Simulation summary

Compound; Case; Method; Bader charge of Cu [e]; Hirshfeld-partitioned spin magnetization on Cu [μB]; Total magnetisation [μB]; Closest Cu–Se distance [Å]; Closest Cu–W distance [Å]
individual Cu atom on a free-standing 1H-WSe2 membrane with a defect cut from its upper face by removing one W and three Se atoms bonded to it; at the site where it settles coming from above; r2SCAN+rVV10; 0.24; 0.03; 1; 2.30; 2.71